Simulation summary

1. chalcocyanite (copper(II) sulfate): r²SCAN+U max. atomic moment 0.76 Bohr magnetons, saturation magnetic polarisation Js 0.00 T, E(lowest non-FM order) − E(FM) -10 meV per magnetic atom; vs experiment: ordered moment 0.83 μB (for Cu, 4.2 K)
2. hexagonal TiNb3Te6 (P6_322): r²SCAN+rVV10 (remark: the magnetic order is undecided) max. atomic moment 0.96 Bohr magnetons, saturation magnetic polarisation Js 0.05 T, abs((N_↑ − N_↓)/(N_↑ + N_↓)) at EF 77 %, E(lowest non-FM order) − E(FM) 4 meV per magnetic atom
3. orthorhombic Ta4MnFe2Co3Si2 (Amm2): DFT (r2SCAN) (remark: the magnetic order is undecided) max. atomic moment 2.18 Bohr magnetons, saturation magnetic polarisation Js 0.00 T, abs((N_↑ − N_↓)/(N_↑ + N_↓)) at EF 0.00 %, E(lowest non-FM order) − E(FM) -3 meV per magnetic atom
4. orthorhombic VSbP (Pmma): r²SCAN+rVV10 (remark: the magnetic order is undecided) max. atomic moment 1.12 Bohr magnetons, saturation magnetic polarisation Js 0.00 T, abs((N_↑ − N_↓)/(N_↑ + N_↓)) at EF 0.00 %